monoclinic HfO2, Sr–Lu defect pair (Sr_Hf–Lu_Hf) | HSE (remark: the host may rearrange around Lu_Hf–Sr_Hf(+2)) | metastable transition level above valence band (+2/+1): 0.43 eV | metastable transition level below conduction band (+2/+1): 5.26 eV